DFT results

Task: estimate the DFT (PBE) result for HfTiSe2Te2 [P2/m] (remark: doubtful: the k-mesh, or the interpolation on it, may be too coarse).
Answer: near-Fermi-level density of states (DOS, window half-width ≈ 0.2 eV) 0.310 states/eV per atom

Q: What does revPBE give for a (110)-oriented CaF2-type nickel disilicide surface (film thickness 11.4 Å)?
A: The near-Fermi-level density of states (DOS, window half-width ≈ 0.2 eV) is 0.251 states/eV per atom.

Task: estimate the DFT (PBEsol) result for the (100) surface of VCo3 [I4/mmm] (5.2 Å film) (remark: doubtful).
Answer: near-Fermi-level density of states (DOS, window half-width ≈ 0.2 eV) 1.571 states/eV per atom, spin polarization ratio near the Fermi energy -40.29 % and largest on-site spin moment 1.540 μ_B

Task: estimate the DFT (PBEsol) result for a (10-10)-oriented rhombohedral MgAl surface [R-3m] (film thickness 3.5 Å) (remark: doubtful).
Answer: near-Fermi-level density of states (DOS, window half-width ≈ 0.2 eV) 0.616 states/eV per atom

Task: estimate the r²SCAN+rVV10 result for a (11-20)-oriented hexagonal YAuGe surface [P6_3mc] (film thickness 6.6 Å) (remark: doubtful).
Answer: near-Fermi-level density of states (DOS, window half-width ≈ 0.2 eV) 0.602 states/eV per atom

Q: What does DFT (PBEsol) give for a (010)-oriented monoclinic TiNbCN surface [C2/m] (film thickness 4.6 Å)?
A: The near-Fermi-level density of states (DOS, window half-width ≈ 0.2 eV) is 0.461 states/eV per atom.

Task: estimate the r²SCAN+SOC result for PdPb2 [I4/mcm].
Answer: near-Fermi-level density of states (DOS, window half-width ≈ 0.2 eV) 0.510 states/eV per atom

Q: What does DFT (PBE) give for a (100)-oriented RuB2-type osmium diboride surface (film thickness 5.7 Å)?
A: The near-Fermi-level density of states (DOS, window half-width ≈ 0.2 eV) is 0.337 states/eV per atom.

Task: estimate the DFT (r2SCAN) result for a (010)-oriented hexagonal Ti2SiGe surface [P-6m2] (film thickness 7.0 Å).
Answer: near-Fermi-level density of states (DOS, window half-width ≈ 0.2 eV) 0.948 states/eV per atom

Q: What does DFT (PBEsol) give for a (001)-oriented MoPt2-type VNi2 surface (film thickness 7.5 Å)?
A: The near-Fermi-level density of states (DOS, window half-width ≈ 0.2 eV) is 1.424 states/eV per atom.

Q: What does DFT (r2SCAN) give for orthorhombic MnCoB4 [Pmm2]?
A: The near-Fermi-level density of states (DOS, window half-width ≈ 0.2 eV) is 0.245 states/eV per atom.

Q: What does r²SCAN+D3(BJ) give for a (010)-oriented orthorhombic HfTaNbC3 surface [Imm2] (film thickness 9.0 Å)?
A: The near-Fermi-level density of states (DOS, window half-width ≈ 0.2 eV) is 0.216 states/eV per atom.

Task: estimate the DFT (PBE) result for the (110) surface of cubic TaC (tantalum monocarbide) [F-43m] (film thickness 8.5 Å).
Answer: near-Fermi-level density of states (DOS, window half-width ≈ 0.2 eV) 0.332 states/eV per atom

Task: estimate the DFT (PBEsol) result for a (11-20)-oriented slab of NiAl (nickel monoaluminide) (~8 Å thick ({110} of the parent cubic lattice)).
Answer: near-Fermi-level density of states (DOS, window half-width ≈ 0.2 eV) 0.577 states/eV per atom

Q: What does rev-vdW-DF2 give for a (100)-oriented tetragonal Si3CGe2 surface [I-4m2] (film thickness 7.2 Å)?
A: The near-Fermi-level density of states (DOS, window half-width ≈ 0.2 eV) is 0.234 states/eV per atom.

Q: What does DFT-LDA give for orthorhombic ZrTiSi4 [Amm2]?
A: The near-Fermi-level density of states (DOS, window half-width ≈ 0.2 eV) is 0.228 states/eV per atom.

Q: What does LDA (VWN) give for a (001)-oriented beta-elemental tin surface (film thickness 11.1 Å) (remark: doubtful)?
A: The near-Fermi-level density of states (DOS, window half-width ≈ 0.2 eV) is 0.469 states/eV per atom.

Q: What does DFT (r2SCAN) give for a (100)-oriented monoclinic Ru2Cu3Al5 surface [C2/m] (film thickness 6.1 Å)?
A: The near-Fermi-level density of states (DOS, window half-width ≈ 0.2 eV) is 0.449 states/eV per atom.

Task: estimate the DFT-LDA result for a (110)-oriented orthorhombic IrNi2Cu surface [Pmmm] (film thickness 6.4 Å).
Answer: near-Fermi-level density of states (DOS, window half-width ≈ 0.2 eV) 1.706 states/eV per atom, spin polarization ratio near the Fermi energy -17.21 % and largest on-site spin moment 0.468 μ_B

Q: What does rVV10 give for the (101) surface of θ-Al2Cu [I4/mcm] (9.4 Å film)?
A: The near-Fermi-level density of states (DOS, window half-width ≈ 0.2 eV) is 0.408 states/eV per atom.

Task: estimate the DFT-LDA result for monoclinic Si4CGe3 [Cm].
Answer: near-Fermi-level density of states (DOS, window half-width ≈ 0.2 eV) 0.090 states/eV per atom

Q: What does DFT (r2SCAN) give for a (11-20)-oriented hexagonal CoAgCu2 surface [P-6m2] (film thickness 5.2 Å)?
A: The near-Fermi-level density of states (DOS, window half-width ≈ 0.2 eV) is 0.428 states/eV per atom and the largest on-site spin moment is 2.023 μ_B.

Q: What does DFT (r2SCAN) give for the (010) surface of NiSb2 [Pnnm] (6.3 Å film)?
A: The near-Fermi-level density of states (DOS, window half-width ≈ 0.2 eV) is 0.821 states/eV per atom.

Task: estimate the DFT (PBE) result for rhombohedral WMo3 [R-3m].
Answer: near-Fermi-level density of states (DOS, window half-width ≈ 0.2 eV) 0.589 states/eV per atom and Fermi-surface average of vF 7.345 10⁵ m/s